{"compound": "trigonal hafnium zirconium tin telluride HfZrSnTe6", "space_group": "P3m1", "system": "+1.6% biaxial strain parallel to (11-20)", "method": "rev-vdW-DF2", "DOS within ~0.2 eV of E_F [states/eV per atom]": 0.340, "E(ε) − E(0) [meV atom⁻¹]": 2.454, "mean in-plane normal stress in the tension-positive convention [GPa]": 0.789}
{"compound": "rhombohedral titanium diselenide (TiSe2)", "space_group": "R3m", "system": "at 0.5 GPa", "method": "r2SCAN+D3(BJ)", "DOS within ~0.2 eV of E_F [states/eV per atom]": 0.533, "Fermi-surface average of v_F [10⁵ m/s]": 1.445}
{"compound": "trigonal TiTaS2Te2", "space_group": "P3m1", "method": "vdW-DF2", "DOS within ~0.2 eV of E_F [states/eV per atom]": 0.770}
{"compound": "rhombohedral TiZrCN", "space_group": "R3m", "system": "uniaxial [1-100] strain of -0.8%", "method": "v2-sregTM", "DOS within ~0.2 eV of E_F [states/eV per atom]": 0.303, "Fermi-surface average of v_F [10⁵ m/s]": 6.563}
{"compound": "hexagonal Sc3Ir2Hg3 intermetallic", "space_group": "P-62m", "method": "PBEsol", "DOS within ~0.2 eV of E_F [states/eV per atom]": 0.658, "isotropic shear modulus μ (Hill approximation) [GPa]": 45.14, "Young's modulus E in the Hill approximation [GPa]": 119.9, "second-order elastic constant C11 [GPa]": 182.1, "second-order elastic constant C12 [GPa]": 104.0, "second-order elastic constant C13 [GPa]": 76.06}
{"compound": "cubic palladium copper boride Pd6Cu2B", "space_group": "Fm-3m", "system": "cell parameters taken from Pd6Ag2B", "method": "r²SCAN", "DOS within ~0.2 eV of E_F [states/eV per atom]": 0.462}
{"compound": "cubic TaMoNiAl intermetallic", "space_group": "F-43m", "method": "r²SCAN", "DOS within ~0.2 eV of E_F [states/eV per atom]": 0.343, "Fermi-surface average of v_F [10⁵ m/s]": 2.244, "isotropic shear modulus μ (Hill approximation) [GPa]": 79.21, "Young's modulus E in the Hill approximation [GPa]": 209.5, "second-order elastic constant C11 [GPa]": 301.3, "second-order elastic constant C12 [GPa]": 144.0}
{"compound": "WMo2Ni2", "space_group": "I4mm", "system": "-1.6% uniaxial strain along [001]", "method": "TASK", "DOS within ~0.2 eV of E_F [states/eV per atom]": 0.297}
{"compound": "hexagonal lanthanum iron germanide LaFe2Ge", "space_group": "P6_3/mmc", "method": "WC", "DOS within ~0.2 eV of E_F [states/eV per atom]": 1.013, "DOS spin polarization near E_F [%]": -17.22, "largest local magnetic moment (spin contribution) [μB]": 1.751}
{"compound": "orthorhombic yttrium nickel boride YNi2B2", "space_group": "Fddd", "system": "uniaxial ε_[001] = +2%, ε_⊥ = 0", "method": "r2SCAN+SOC", "DOS within ~0.2 eV of E_F [states/eV per atom]": 0.551}
{"compound": "Mg4Sc2N", "space_group": "I4/mmm", "method": "TM", "DOS within ~0.2 eV of E_F [states/eV per atom]": 0.992}
{"compound": "zvyagintsevite (Pd3Pb)", "method": "WC", "DOS within ~0.2 eV of E_F [states/eV per atom]": 0.339, "Fermi-surface average of v_F [10⁵ m/s]": 2.111}
{"compound": "monoclinic silver tin arsenide AgSnAs", "space_group": "C2", "method": "OFR2", "DOS within ~0.2 eV of E_F [states/eV per atom]": 0.191}
{"compound": "monoclinic platinum tantalum fluoride PtTaF6", "space_group": "C2/m", "system": "-3.6% biaxial strain parallel to (100)", "method": "rev-vdW-DF2", "DOS within ~0.2 eV of E_F [states/eV per atom]": 0.507, "E(ε) − E(0) [meV atom⁻¹]": 5.279, "mean in-plane normal stress in the tension-positive convention [GPa]": -1.428}
{"compound": "LaAgC", "space_group": "P4/nmm", "system": "on the lattice of LaAgO", "method": "HSE06", "DOS within ~0.2 eV of E_F [states/eV per atom]": 0.306}
{"compound": "monoclinic calcium zinc arsenide Ca3Zn2As4", "space_group": "C2/m", "method": "SOGGA", "DOS within ~0.2 eV of E_F [states/eV per atom]": 0.147}
{"compound": "tetragonal PdNiSn intermetallic", "space_group": "P4/nmm", "method": "PBEsol", "DOS within ~0.2 eV of E_F [states/eV per atom]": 0.260}
{"compound": "Zr2Ta2C3", "space_group": "C2/m", "method": "r²SCAN", "DOS within ~0.2 eV of E_F [states/eV per atom]": 0.281}
{"compound": "CoSnAl2", "space_group": "Cmcm", "method": "PBEsol", "DOS within ~0.2 eV of E_F [states/eV per atom]": 0.430, "isotropic shear modulus μ (Hill approximation) [GPa]": 53.21, "Young's modulus E in the Hill approximation [GPa]": 138.2, "Poisson's ratio (Voigt–Reuss–Hill average)": 0.299, "longitudinal wave speed c_L in a polycrystal [km s⁻¹]": 5.516, "polycrystalline transverse sound velocity [km s⁻¹]": 2.956}
{"compound": "NbMoRuCo3", "space_group": "R3m", "method": "r²SCAN", "DOS within ~0.2 eV of E_F [states/eV per atom]": 0.968, "DOS spin polarization near E_F [%]": -19.58, "largest local magnetic moment (spin contribution) [μB]": 1.696}
{"compound": "monoclinic scandium zirconium iron germanide ScZrFeGe2", "space_group": "C2/m", "method": "AM05", "DOS within ~0.2 eV of E_F [states/eV per atom]": 0.717}
{"compound": "tetragonal Ta4VCr5 intermetallic", "space_group": "P4/mmm", "method": "BEEF-vdW", "DOS within ~0.2 eV of E_F [states/eV per atom]": 1.040}
{"compound": "monoclinic molybdenum cobalt platinum silicide MoCo2PtSi5", "space_group": "Cm", "method": "LDA", "DOS within ~0.2 eV of E_F [states/eV per atom]": 0.163}
{"compound": "AgAuIn3", "space_group": "P2/m", "method": "r²SCAN", "DOS within ~0.2 eV of E_F [states/eV per atom]": 0.383}
{"compound": "Eu3TiPt4", "space_group": "P4/mmm", "method": "HSE06", "remark": "doubtful", "DOS within ~0.2 eV of E_F [states/eV per atom]": 0.434}
{"compound": "L12 CoNi3", "method": "MN15-L", "remark": "doubtful", "DOS within ~0.2 eV of E_F [states/eV per atom]": 1.392, "Fermi-surface average of v_F [10⁵ m/s]": 2.331}
{"compound": "cubic platinum palladium silicide PtPdSi2", "space_group": "Fm-3m", "method": "r²SCAN", "DOS within ~0.2 eV of E_F [states/eV per atom]": 0.286, "Fermi-surface average of v_F [10⁵ m/s]": 9.923}
{"compound": "TiNbGe2Si2", "space_group": "C2", "method": "r²SCAN", "DOS within ~0.2 eV of E_F [states/eV per atom]": 0.276}
{"compound": "monoclinic WCo4Rh4 intermetallic", "space_group": "Cm", "system": "under biaxial strain of +2% in the (100) plane, other dimensions fixed", "method": "HSE06", "DOS within ~0.2 eV of E_F [states/eV per atom]": 0.442, "DOS spin polarization near E_F [%]": -33.32, "largest local magnetic moment (spin contribution) [μB]": 2.275}
{"compound": "WV2S2Se4", "space_group": "P3m1", "system": "+4.5% shear strain between [11-20] and [1-100]", "method": "N12", "DOS within ~0.2 eV of E_F [states/eV per atom]": 0.527, "DOS spin polarization near E_F [%]": -3.62, "largest local magnetic moment (spin contribution) [μB]": 0.562}
{"compound": "hexagonal Co3Cu intermetallic", "space_group": "P-6m2", "method": "r²SCAN", "DOS within ~0.2 eV of E_F [states/eV per atom]": 0.857, "Fermi-surface average of v_F [10⁵ m/s]": 3.062, "DOS spin polarization near E_F [%]": -68.36, "largest local magnetic moment (spin contribution) [μB]": 1.883}
{"compound": "tetragonal V8Zn intermetallic", "space_group": "I4/mmm", "method": "vdW-DF3-opt1", "DOS within ~0.2 eV of E_F [states/eV per atom]": 1.204}